tetragonal Rh3Pt(100) slab (I4/mmm, no. 139), 9.5 Å thick layer; r²SCAN; surface energy: 2.53 J/m²
orthorhombic Ba3In2Ge2(010) slab (Immm, no. 71), 10.1 Å thick layer; BEEF-vdW (remark: doubtful: it includes the strain energy of another functional's geometry); surface energy: 0.63 J/m²